Calculated properties

a-InGaO (In:Ga = 3:1), O atom (neighbours In at 2.17 Å (which has 5 O), In at 2.19 Å (5 O), In at 2.26 Å (4 O), In at 2.32 Å (5 O); 2.41 Å from the defect) at an O vacancy (charge 0; the missing O was bonded to 3 In; nearest metals In at 1.6 Å, In at 1.8 Å, In at 2.3 Å, Ga at 3.6 Å and In at 3.8 Å)
functional: LAK on r²SCAN geometries
remark: such values missed their lab check; a learned potential made the glass
C_Q(¹⁷O): -3.44 MHz
η (EFG): 0.31

SiH3/IrSi(011) (b < a < c setting, Si-terminated) with 8.9 Cl/nm² preadsorbed, surface cell area 1.57 nm²
functional: optB88-vdW//rev-vdW-DF2
remark: the same calculation in rev-vdW-DF2 missed its lab check on clean surfaces; an adsorbed state may be short-lived
adsorption energy difference from the bare surface (positive if weaker): 0.32 eV

hexagonal intermetallic Al3Y (P63/mmc), Al-rich by 0.2 at.%
functional: r²SCAN + transition-state theory with r²SCAN vibrations
remark: this method missed its lab check on diffusion in compounds; a lower path may exist
log₁₀(D_c / cm² s⁻¹) for net Y transport at 300 °C (non-tracer): -33.0
log₁₀(D_c / cm² s⁻¹) for net Y transport at 400 °C (non-tracer): -28.3
frequency factor D_0 for net transport of yttrium along c, as distinct from tracer diffusion: 0.02 cm²/s

N substituting for the Si atom at a dangling-bond site (three Si back bonds) near the SiO2/Si(001) interface, 0.8 Å from interface 2 on the Si side
functional: hybrid DFT (HSE06)
remark: one site in one model; one charge is only metastable; this method missed its lab check
E(0/-1) − E_V, with E_V of Si: 1.27 eV
E(-1/-2) − E_V, with E_V of Si: 1.54 eV

thermally activated (plasma-free) ALD of HfN on HfN(100) exposing both Hf and N, exposures in the order HfBr4, H2, NH3, doses: 10 Pa for 2 s then 100 Pa for 10 s then 100 Pa for 10 s, with 5 s purges
functional: a mean-field microkinetic model on rev-vdW-DF2 (worse than guessing on published processes)
remark: this model missed its lab check; the model lacks some of a nitride's states, so a lack of growth may be false; no growth of HfN; that may be false, as this functional puts deposition too far uphill
net Hf growth per cycle at 400 °C: 0.019 atoms/nm²
net N growth per cycle at 400 °C: 0.025 atoms/nm²

MgZn3Se4 (P-43m), P on Mg's site, an ordered alloy
functional: DFT (r2SCAN)
number of unpaired electrons in the +3 charge state: 0.0
number of unpaired electrons in the +2 charge state: 1
number of unpaired electrons in the +1 charge state: 0.0
number of unpaired electrons in the 0 charge state: 1
number of unpaired electrons in the -1 charge state: 0.0
P site-projected magnetic moment inside the PAW augmentation sphere, defect charge +2: 0.12 μ_B

amorphous In-Ga oxide (In:Ga = 1:1), O atom (bonded to 3 In and 1 Ga; 3.07 Å from the defect) at an O vacancy (charge 0; the missing O was bonded to 3 In and 1 Ga; nearest metals In at 1.7 Å, Ga at 1.8 Å, In at 2.2 Å, In at 2.6 Å and Ga at 3.0 Å)
functional: HSE06 on r²SCAN geometries
remark: such values missed their lab check; a learned potential made the glass
C_Q(¹⁷O): 3.70 MHz

silicon, Au–Ga defect pair (Au_{Si}–Ga_{Si}), charge -1, spin 1/2, about Cs symmetry, nucleus: Si with 4 Si at 2.36 Å, 3.83 Å from the atom with the most spin, mean of 2 alike
functional: hybrid DFT (HSE06)
remark: the isotropic part lacks core polarization
isotropic hyperfine constant a(²⁹Si): -25.9 MHz
²⁹Si anisotropic HFCC A_aniso (A∥ = A_iso + 2A_aniso): -4.17 MHz

InGaZnO4 (amorphous, quench rate = 270 K/ps), O atom (of a hydroxyl; neighbours Ga at 1.88 Å (which has 4 O), In at 2.24 Å (6 O), Zn at 2.25 Å (5 O); H at 1.001 Å; 1.0 Å from the defect) at interstitial H (charge +1; as a hydroxyl; nearest metals Ga at 2.3 Å, Ga at 2.7 Å, Zn at 2.7 Å, In at 2.8 Å and Zn at 3.0 Å)
functional: LAK with a full core hole on r²SCAN geometries
remark: such values missed their lab check; a learned potential made the glass
O K-edge NEXAFS onset shift referenced to the same atom without the defect: 2.12 eV
shift in the center of gravity of the O K-edge absorption relative to the same atom without the defect: 1.02 eV

aluminum nitride, Si–vacancy defect pair (Si_{Al}–V_{Al}), charge -1, spin 1/2, about C1 symmetry, nucleus: Al with 4 N at 1.89 to 1.90 Å, 4.62 Å from the atom with the most spin
functional: DD-PBE0 on HSE06 geometries
quadrupole coupling constant C_Q(²⁷Al): 1.70 MHz
integrated spin magnetization in the atom's Voronoi volume: 0.004 electrons

NH3-aided breaking of the Si-Si bond by H2O under aqueous conditions in silicon modeled as the cluster SiF3-SiH3, extra explicit waters: 3, etchant: 1 M, mechanism: associative, path: alternative to the lowest found
functional: r²SCAN-D4/SMD//B3LYP-D4
remark: this method missed its lab check
effective activation Gibbs energy at 25 °C (maximum rise above the lowest preceding minimum, reactants included): 77.6 kJ mol⁻¹

a-In–Ga–Zn–O with cation ratio In:Ga:Zn = 3:2:1, In atom (bonded to 6 O; 2.67 Å from the defect) at interstitial H (charge -1; as a hydroxyl; nearest metals Ga at 2.5 Å, In at 2.7 Å, In at 2.9 Å, In at 2.9 Å and In at 3.0 Å)
functional: HSE06 on r²SCAN geometries
remark: such values missed their lab check, which had only other elements; a learned potential made the glass; it may ionize in a larger cell; metals trap two of the electrons, and in HSE06 such forms are almost never as stable as charge +1; includes a lasting rearrangement of the glass
¹¹⁵In nuclear quadrupole coupling constant (C_Q): 48 MHz

tetragonal tungsten disilicide (I4/mmm), tungsten–silicon divacancy
functional: RPBE
remark: the same calculation in r2SCAN missed its lab check on diffusion in compounds; a lower path may exist; uses lower magnetic states in which it wasn't relaxed
activation energy for migration within the ab plane: 3.86 eV
E_m (⊥ c) from the lowest metastable minimum on the path: 3.69 eV
migration barrier along c: 5.25 eV

amorphous In-Ga-Zn oxide (In:Ga:Zn = 10:1:1), O atom (bonded to 3 In and 1 Zn; 2.89 Å from the defect) at interstitial H (charge -1; as a hydroxyl; nearest metals In at 2.5 Å, In at 2.6 Å, In at 2.7 Å, In at 2.7 Å and In at 3.0 Å)
functional: HSE06 on r²SCAN geometries
remark: such values missed their lab check; a learned potential made the glass; it may ionize in a larger cell; metals trap two of the electrons, and in HSE06 such forms are almost never as stable as charge +1; includes a lasting rearrangement of the glass
C_Q(¹⁷O): 3.53 MHz

orthorhombic nickel germanide (Pnma), MnP-type, b < a < c, uniaxial tension along [100], all other stress components relaxed
functional: DFT (r2SCAN)
true tensile stress σ at ε = 1%: 1.40 GPa
true tensile stress σ at ε = 2.5%: 2.60 GPa
true tensile stress σ at ε = 5%: 4.81 GPa
true tensile stress σ at ε = 7.5%: 6.71 GPa
true tensile stress σ at ε = 10%: 8.11 GPa
true tensile stress σ at ε = 12.5%: 9.54 GPa

tetragonal P4mm KNbO3(001) slab between two Co-terminated CoAl(001) contacts held at the same potential, 16 cation planes thick, ending in NbO2 below and KO above, CsCl-type CoAl strained to fit the film, abrupt single-domain model, polarized toward the top interface, reached by spontaneous reversal from the opposite polarity
functional: PBEsol with a finer k-mesh on r²SCAN+rVV10 geometries
remark: the same calculation in HSE06 missed its lab check; sensitive to the k-mesh; carriers spilled into the film in r2SCAN+rVV10, so barriers and fields reflect a pinned band edge, not the interface
electron injection barrier at the electrode from which the polarization points away: 0.24 eV
Φ_n (P pointing toward the interface): -0.12 eV
E_F − E_V at the interface that the polarisation points away from: 1.31 eV
depth of the valence-band maximum below the electrode Fermi level (P toward the interface): 1.67 eV